First-principles data

When CdSiN2 (I-42d, no. 122) (+2.4% biaxial strain in the (001) plane, other dimensions held) is calculated with PET-MAD-S 1.6+D3(BJ) (machine-learned potential), the strain energy is 17.90 meV/atom and the mean biaxial stress (tension positive) is 9.732 GPa.

When PbVO2 (R-3m, no. 166) (-2% uniaxial strain along [11-20]) is calculated with SevenNet-l3i5 (machine-learned potential), the strain energy is 0.813 meV/atom and the uniaxial stress σ (positive in tension) is -1.153 GPa.

When alpha-quartz SiO2 (P3_221, no. 154) (+0.5% uniaxial strain along [0001]) is calculated with PET-OMat-S+D3(BJ) (machine-learned potential), the strain energy is 0.098 meV/atom and the uniaxial stress σ (positive in tension) is 0.494 GPa.

When Ta9Sn2Pb (C2/m) (-3.6% biaxial strain in the (100) plane) is calculated with PET-OMAD-S (machine-learned potential), the strain energy is 19.46 meV/atom and the mean biaxial stress (tension positive) is -2.764 GPa.

We ran PET-OMat-S (machine-learned potential) on Hf3Si2 (P4/mbm, no. 127) (+1% biaxial strain in the (001) plane, other dimensions held) and found that its strain energy is 3.859 meV/atom and its mean biaxial stress (tension positive) is 3.312 GPa.

We ran GGA-PBEsol on wolframite-type MgMoO4 (P2/c) (-3.6% biaxial strain in the (001) plane) and found that its strain energy is 23.07 meV/atom and its mean biaxial stress (tension positive) is -9.990 GPa.

We ran r²SCAN on BeS (P4_2/mnm, no. 136) (-0.5% uniaxial strain along [001]) and found that its strain energy is 0.220 meV/atom and its uniaxial stress σ (positive in tension) is -0.872 GPa.

When Ti3La4O12 (R-3, no. 148) (+2.4% biaxial strain in the (11-20) plane, other dimensions held) is calculated with r2SCAN+rVV10+SOC, the strain energy is 15.84 meV/atom and the mean biaxial stress (tension positive) is 8.127 GPa.

We ran GGA-PBEsol on chalcopyrite CdGeAs2 (I-42d) (+2.4% shear strain between [001] and [110]) and found that its strain energy is 1.721 meV/atom and its τ_shear is 0.923 GPa.

When Cd4SSe3 (R3m) (-1% biaxial strain in the (0001) plane) is calculated with r²SCAN, the strain energy is 1.553 meV/atom and the mean biaxial stress (tension positive) is -0.893 GPa.

We ran GGA-PBEsol on SiGe (P21) (-3% uniaxial strain along [100], other dimensions held) and found that its strain energy is 10.26 meV/atom and its uniaxial stress σ (positive in tension) is -5.912 GPa.

We ran HSE06 on Ba2LiAuAs2 (P-6m2) (-2% biaxial strain in the (10-10) plane) and found that its strain energy is 6.763 meV/atom and its mean biaxial stress (tension positive) is -2.081 GPa.